Within r2SCAN+rVV10, an N atom (bonded to N and O, and to 2 Mo of the surface) of intact adsorbed N2O on pristine molybdenum (110) substrate (adsorbed at an areal density of 0.89/nm²) (remark: at best metastable, as a reacted form is lower) is found to have a d_N-N of 1.37 Å, a N–O bond length of 1.46 Å, a minimum N–Mo bond distance to the substrate of 2.12 Å, a N-Mo bond length to surface (max) of 2.13 Å and a height relative to the topmost heavy atom of the surface before adsorption of 1.5 Å.
Within r2SCAN+rVV10, an N atom (bonded to N, and to 3 W of the surface; one of 2 alike) of intact adsorbed N2 on pristine tungsten (110) substrate (adsorbed at an areal density of 0.88/nm²) is found to have a d_N-N of 1.33 Å, a minimum N–W bond distance to the substrate of 2.06 Å, a N-W bond length to surface (max) of 2.21 Å and a height relative to the topmost heavy atom of the surface before adsorption of 1.3 Å.
An N atom (in C6H4N3; bonded to N and C; accepting an H bond from O) of reacted benzotriazole (split into C6H4N3 (on Zr) and H (on O)) on monoclinic ZrO2(-111) hydroxylated to 4.5 bridged OH groups/nm² (adsorbed at an areal density of 0.75/nm²) was studied in r2SCAN+rVV10 (remark: other products may be lower), where its d_N-N equals 1.32 Å, its N–C bond length equals 1.36 Å, its H···A distance as acceptor A in O–H···A equals 1.67 Å and its height relative to the topmost heavy atom of the surface before adsorption equals 1.5 Å.
Within r2SCAN+rVV10, an N atom (bonded to N and O, and to Ti of the surface) of intact adsorbed N2O on bare (100) face of TiN (adsorbed at an areal density of 0.86/nm²) (remark: at best metastable, as a reacted form is lower) is found to have a d_N-N of 1.20 Å, a N–O bond length of 1.32 Å, a bond length between adsorbate N and surface Ti of 1.94 Å and a height relative to the topmost heavy atom of the surface before adsorption of 1.8 Å.
An N atom (in N2; bonded to N, and to Ta of the surface) of reacted N2O (split into N2 (on Ta) and O (on Ta)) on bare cubic TaN(100), distorted (coverage 0.65 per nm²) was studied in r2SCAN+rVV10 (remark: the thin slab distorts; the surface is metastable, as it has a lower form; other products may be lower), where its d_N-N equals 1.11 Å, its bond length between adsorbate N and surface Ta equals 2.12 Å and its height relative to the topmost heavy atom of the surface before adsorption equals 1.5 Å.
Within r2SCAN+rVV10, an N atom (in N2; bonded to N, and to Co of the surface) of reacted N2O (split into N2 (on Co) and O (on Si)) on bare CoSi2(111), ending in a Si-Co-Si trilayer (coverage 0.91 per nm²) (remark: other products may be lower) is found to have a d_N-N of 1.11 Å, a bond length between adsorbate N and surface Co of 1.80 Å and a height relative to the topmost heavy atom of the surface before adsorption of 2.5 Å.
Within HSE06 at r2SCAN's lattice, N_i in w-aluminum nitride (charge state +1, Cs symmetry) is found to have a length of the defect's N-N bond of 1.262 Å.
An N atom (bonded to N and C, and to Cu of the surface) of intact adsorbed benzotriazole on pristine copper (111) substrate (adsorbed at an areal density of 1.14/nm²) was studied in r2SCAN+rVV10, where its d_N-N equals 1.32 Å, its N–C bond length equals 1.37 Å, its bond length between adsorbate N and surface Cu equals 2.07 Å and its height relative to the topmost heavy atom of the surface before adsorption equals 2.0 Å.
An N atom (bonded to N, and to Ru of the surface) of intact adsorbed N2O on Ru(0001)-(2×2) with 0.25 ML of O in hcp sites (adsorbed at an areal density of 0.99/nm²) was studied in r2SCAN+rVV10 (remark: at best metastable, as a reacted form is lower), where its d_N-N equals 1.13 Å, its bond length between adsorbate N and surface Ru equals 2.04 Å and its height relative to the topmost heavy atom of the surface before adsorption equals 0.9 Å.
The N_O–N_O pair in ordered Hf0.5Zr0.5O2 in Pc (polar o-phase, alternating Hf/Zr (001) layers, q = +4, 4-coordinate O site, defect point group C1) was studied in HSE06 at r2SCAN's lattice, where its length of the defect's N-N bond equals 1.108 Å.
An N atom (bonded to N and C) of gaseous benzotriazole (isolated molecular species) was studied in r2SCAN+rVV10, where its d_N-N equals 1.29 Å and its N–C bond length equals 1.38 Å.
Interstitial N next to interstitial N in wurtzite GaN in P63mc (charge +2, Cs symmetry) was studied in r²SCAN (remark: the defect has a further local mode, which wasn't calculated), where its minimum N-N bond distance at the defect site equals 1.279 Å and its total spin magnetic moment equals 0 Bohr magnetons.
N on O's site next to N on O's site in InGaZnO4 in P2/m (Ga and Zn ordered in rows, charge +3, C1 symmetry) was studied in HSE06 at r2SCAN's lattice (remark: further local modes may be missing), where its length of the defect's N-N bond equals 1.166 Å.
N_i in β-silicon nitride in P6_3/m (q = 0, point group C1, approximately Cs) was studied in RPBE at r2SCAN's lattice, where its length of the defect's N-N bond equals 1.326 Å.
An N atom (bonded to N and C, and to Hf of the surface) of intact adsorbed benzotriazole on OH-terminated amorphous HfO2 (6.7 OH nm⁻²) (adsorbed at an areal density of 0.84/nm²) was studied in r2SCAN+rVV10 (remark: one small patch, and a learned potential made the glass), where its d_N-N equals 1.30 Å, its N–C bond length equals 1.37 Å, its bond length between adsorbate N and surface Hf equals 2.59 Å and its height relative to the topmost heavy atom of the surface before adsorption equals -1.5 Å.
Within r2SCAN+rVV10, an N atom (in N2; bonded to N) of reacted N2O (split into N2 (on Ni) and O (on Al and Ni)) on bare (110) face of NiAl (adsorbed at an areal density of 1.08/nm²) (remark: other products may be lower) is found to have a d_N-N of 1.11 Å and a height relative to the topmost heavy atom of the surface before adsorption of 3.0 Å.
Within r2SCAN+rVV10, an N atom (in N2, which has no bond to the surface; bonded to N; one of 2 alike) of reacted N2O (split into N2 (with no bond to the surface) and O (on Si)) on Si(111), with one H on each top Si atom (coverage 0.87 per nm²) (remark: other products may be lower) is found to have a d_N-N of 1.09 Å and a height relative to the topmost heavy atom of the surface before adsorption of 3.5 Å.